DFT results

Calculations on SnTa2O6 in C2/c with PBEsol yield a computed Eg (direct) of 2.187 eV.